First-principles data

At the PBE+D3(BJ) level, In5Ga3Te3Se5 (Cm) (-2% uniaxial strain along [010]) shows a strain energy of 2.264 meV atom⁻¹ and a uniaxial stress (+ tensile, − compressive) of -1.207 GPa.
According to GGA-PBE, Nb3Sb (Pm-3n) (+1.6% uniaxial strain along [001], other dimensions held) has a strain energy of 4.302 meV atom⁻¹ and a uniaxial stress (+ tensile, − compressive) of 4.763 GPa.
At the PET-MAD-S 1.6 (machine-learned potential) level, CsKPtF6 (F-43m) (+3% uniaxial deformation along [111], cell otherwise fixed) shows a strain energy of 1.287 meV atom⁻¹ and a uniaxial stress (+ tensile, − compressive) of 0.647 GPa.
At the GGA-PBEsol level, La2Au4GaSb (R-3m) ((10-10)-plane biaxial strain: -2.4%) shows a strain energy of 3.329 meV atom⁻¹ and a mean in-plane normal stress in the tension-positive convention of -0.973 GPa.
At the PET-OMAD-S (machine-learned potential) level, ordered Mg0.5Cd0.5Te (P4/mmm) (-1.5% strain applied along the [001] axis) shows a strain energy of 1.909 meV atom⁻¹ and a uniaxial stress (+ tensile, − compressive) of -1.591 GPa.
At the PET-OMat-S (machine-learned potential) level, PtPd3Ni2Si3 (Amm2) (+3% uniaxial deformation along [100], cell otherwise fixed) shows a strain energy of 6.961 meV atom⁻¹ and a uniaxial stress (+ tensile, − compressive) of 5.599 GPa.
At the PET-OMat-S (machine-learned potential) level, an atomically thin sheet of MoSe2 (uniaxial strain of -1.2% in the sheet plane, transverse to the shortest primitive vector) shows a strain energy of 1.472 meV atom⁻¹ and a uniaxial stress (tension positive) of -1.181 N/m.
According to CHGNet 0.3.0 (machine-learned potential), BaYCuCoO5 (P4mm) (+2% strain applied along the [100] axis) has a strain energy of 1.496 meV atom⁻¹ and a uniaxial stress (+ tensile, − compressive) of 1.581 GPa.
According to SevenNet-0 (machine-learned potential), Ti3CrMo2N6 (P-6) ((0001)-plane biaxial strain: -1.5%) has a strain energy of 5.090 meV atom⁻¹ and a mean in-plane normal stress in the tension-positive convention of -5.093 GPa.
At the SevenNet-l3i5 (machine-learned potential) level, CdAl4 (R-3m) (-1% strain applied along the [11-20] axis) shows a strain energy of 0.274 meV atom⁻¹ and a uniaxial stress (+ tensile, − compressive) of -0.487 GPa.
According to MACE-MPA-0 (machine-learned potential), IrCo (R-3m) (-2.4% uniaxial strain along [0001]) has a strain energy of 10.18 meV atom⁻¹ and a uniaxial stress (+ tensile, − compressive) of -10.69 GPa.
According to r²SCAN, an atomically thin sheet of GeSe2 (biaxial strain ε∥ = +3.2%) has a strain energy of 21.23 meV atom⁻¹ and an avg. in-plane σ2D (tension > 0) of 2.914 N/m.